{"compound": "orthorhombic Bi2BrF5", "space_group": "Immm, no. 71", "method": "r²SCAN", "minimum bismuth–fluorine bond distance d_min [angstrom]": 2.20, "minimum bismuth–bromine bond distance d_min [angstrom]": 3.18}
{"compound": "NiGe3P4", "space_group": "I-42m", "method": "r²SCAN", "minimum nickel–phosphorus bond distance d_min [angstrom]": 2.14, "minimum germanium–phosphorus bond distance d_min [angstrom]": 2.35}
{"compound": "hexagonal Ga12Pt7La2", "space_group": "P-6, no. 174", "method": "r²SCAN", "minimum platinum–gallium bond distance d_min [angstrom]": 2.51, "minimum lanthanum–gallium bond distance d_min [angstrom]": 3.22, "minimum lanthanum–platinum bond distance d_min [angstrom]": 3.22}
{"compound": "tetragonal CuCaP", "space_group": "I41md, no. 109", "method": "r²SCAN", "minimum copper–phosphorus bond distance d_min [angstrom]": 2.30, "minimum calcium–phosphorus bond distance d_min [angstrom]": 3.04}
{"compound": "monoclinic PaIn2I4Cl2", "space_group": "C2/m, no. 12", "method": "r2SCAN+rVV10", "minimum protactinium–chlorine bond distance d_min [angstrom]": 2.58, "minimum protactinium–iodine bond distance d_min [angstrom]": 3.05, "minimum indium–chlorine bond distance d_min [angstrom]": 3.30}
{"compound": "tetragonal U2ErO2S3", "space_group": "I4/mmm, no. 139", "method": "r²SCAN", "minimum uranium–oxygen bond distance d_min [angstrom]": 2.34, "minimum erbium–sulfur bond distance d_min [angstrom]": 2.67}
{"compound": "monoclinic Cu4Mg7La3", "space_group": "C2/m, no. 12", "method": "r²SCAN", "minimum magnesium–copper bond distance d_min [angstrom]": 2.63, "minimum lanthanum–copper bond distance d_min [angstrom]": 3.13}
{"compound": "triclinic Li3KGeS4", "space_group": "P-1, no. 2", "method": "r²SCAN", "minimum germanium–sulfur bond distance d_min [angstrom]": 2.19, "minimum lithium–sulfur bond distance d_min [angstrom]": 2.39, "minimum potassium–sulfur bond distance d_min [angstrom]": 3.22}
{"compound": "triclinic C11H9CuN2O6P", "space_group": "P-1, no. 2", "method": "r2SCAN+rVV10", "minimum hydrogen–oxygen bond distance d_min [angstrom]": 1.00, "minimum hydrogen–carbon bond distance d_min [angstrom]": 1.08, "minimum carbon–oxygen bond distance d_min [angstrom]": 1.25, "minimum nitrogen–carbon bond distance d_min [angstrom]": 1.33, "minimum C–C interatomic distance [angstrom]": 1.38, "minimum phosphorus–oxygen bond distance d_min [angstrom]": 1.51}
{"compound": "tetragonal Al17Pd8Si4", "space_group": "I41/a, no. 88", "method": "r²SCAN", "minimum Si–Si interatomic distance [angstrom]": 2.48, "minimum palladium–aluminum bond distance d_min [angstrom]": 2.54}
{"compound": "orthorhombic C7H7NO4Se", "space_group": "P212121, no. 19", "method": "r2SCAN+rVV10", "minimum hydrogen–oxygen bond distance d_min [angstrom]": 1.00, "minimum hydrogen–nitrogen bond distance d_min [angstrom]": 1.01, "minimum carbon–hydrogen bond distance d_min [angstrom]": 1.08, "minimum carbon–oxygen bond distance d_min [angstrom]": 1.26, "minimum C–C interatomic distance [angstrom]": 1.38, "minimum oxygen–selenium bond distance d_min [angstrom]": 1.67}
{"compound": "monoclinic Sc4ZnSe2S", "space_group": "P2/m, no. 10", "method": "r²SCAN", "minimum zinc–scandium bond distance d_min [angstrom]": 2.63, "minimum scandium–sulfur bond distance d_min [angstrom]": 2.64, "minimum scandium–selenium bond distance d_min [angstrom]": 2.73}
{"compound": "orthorhombic La3CAs", "space_group": "Cmcm, no. 63", "method": "r2SCAN+rVV10", "minimum lanthanum–carbon bond distance d_min [angstrom]": 2.67, "minimum lanthanum–arsenic bond distance d_min [angstrom]": 3.14}
{"compound": "triclinic VAlO3", "space_group": "P1, no. 1", "method": "r2SCAN+U", "minimum aluminum–oxygen bond distance d_min [angstrom]": 1.79, "minimum vanadium–oxygen bond distance d_min [angstrom]": 1.89}
{"compound": "orthorhombic BiLa6S4", "space_group": "Cmcm, no. 63", "method": "r2SCAN+rVV10", "minimum lanthanum–sulfur bond distance d_min [angstrom]": 2.86, "minimum lanthanum–bismuth bond distance d_min [angstrom]": 3.27}
{"compound": "FePt6Zn5", "space_group": "Immm", "method": "r²SCAN", "minimum platinum–zinc bond distance d_min [angstrom]": 2.64, "minimum iron–platinum bond distance d_min [angstrom]": 2.65}